Formula & Space group & Theory & Remark & Formation energy [eV atom⁻¹] \\
\hline
rhombohedral Sr$_2$Sc & R$\bar{3}$m & DFT-PBEsol & - & 0.32 \\
YZrZn2 & P4/mmm & DFT-PBEsol & - & -0.30 \\
hexagonal CsLuO$_2$ & P6$_3$/mmc & DFT (LDA) & - & -3.01 \\
tetragonal BeZn$_3$S$_4$ & I$\bar{4}$2m & DFT-r2SCAN & - & -1.03 \\
rhombohedral BaSrCuGe & R3m & r2SCAN+SOC & - & -0.41 \\
cubic BaMg$_4$La & F$\bar{4}$3m & PET-OMat-S (machine-learned potential) & - & -0.06 \\
In2Ga2AlAs3P2 & Cm & MACE-MPA-0+D3(BJ) (machine-learned potential) & - & -0.30 \\
monoclinic LiAgAsCl$_6$ & C2 & optB88-vdW & - & -1.01 \\
Mo2WTiSi4 & Pmm2 & MACE-MPA-0 (machine-learned potential) & doubtful: it relaxed to a cell whose proportions differ from the given one's by over 8% & -0.27 \\
tetragonal VFe$_4$ & I4/mmm & TM & doubtful & -0.08 \\
Ti2IrSi2 & Immm & LAK & - & -0.85 \\
tetragonal Cs$_2$Ca$_2$AsBi & P4mm & DFT-PBEsol & - & -0.81 \\
orthorhombic ZnCdCl$_4$ & P222$_1$ & DFT-PBEsol & - & -1.13 \\
orthorhombic HfTaAl$_2$ & Cmmm & DFT-HSE06 & doubtful: it includes the strain energy of another functional's geometry & -0.33 \\
tetragonal Sn$_4$ZnTe$_5$ & I4 & DFT-PBEsol & - & -0.25 \\
orthorhombic HRhO$_2$ & Pmn2$_1$ & r2SCAN+D3(BJ) & - & -0.92 \\
tetragonal Pb$_2$MnO$_2$Cl$_2$ & I4/mmm & r2SCAN+rVV10 & - & -1.53 \\
rhombohedral thallium hexafluorophosphate & R$\bar{3}$m & rVV10 & - & -2.52 \\
monoclinic Be$_2$ZnCdSe$_4$ & Pc & MACE-MPA-0 (machine-learned potential) & - & -0.71 \\
cubic LaEu$_3$Po$_4$ & Pm$\bar{3}$m & DFT-r2SCAN & - & -1.65 \\
rhombohedral Zr$_3$C$_2$ & R$\bar{3}$m & PBEsol+SOC & doubtful: it includes the strain energy of another functional's geometry & -0.79 \\
tetragonal Cu$_2$CdGeTe$_4$ & I$\bar{4}$2m & DFT-HSE06 & - & -0.30 \\
orthorhombic LaGaOS$_2$ & Pca2$_1$ & r2SCAN+D3(BJ)-ATM & doubtful: it includes the strain energy of another functional's geometry & -2.23 \\
trigonal HfRuBr$_6$ & P$\bar{3}$1m & TM & doubtful: it includes the strain energy of another functional's geometry & -1.18 \\